Computed values

According to r2SCAN+rVV10, MoO2Cl2 adsorbed on a full inhibitor layer of butanal (bound by butanal → C4H7O* + H*; 3.8 per nm²) on clean C54-TiSi2(001) (1.57 nm² supercell) (remark: the reference layer relaxed to a lower form; the slab has a lower form) has a shortest distance from the molecule's Cl to the surface's Ti of 2.64 Å, a shortest distance from the molecule's Mo to the surface's Si of 2.65 Å, a shortest distance from the molecule's O to the surface's Ti of 1.82 Å, a height of the precursor's Mo above the undisturbed layer's top heavy atom of -2.7 Å and a net Bader charge of the adsorbed molecule of -1.03 e.